| compound | case | method | remark | energy change from the bare film (per H2O taken up, negative if favorable) [eV] |
|---|---|---|---|---|
| a free-standing (111) film of 8 cation layers cut from polar orthorhombic (Pca21) Hf0.5Zr0.5O2 | polar axis c, Hf and Zr in alternate planes, with 4 H2O taken up on each face per 45 Å² cell | r²SCAN on r²SCAN+rVV10 geometries | the same calculation in r2SCAN+rVV10 missed its lab check; includes the effect of the field from its faces' net charge | -1.155 |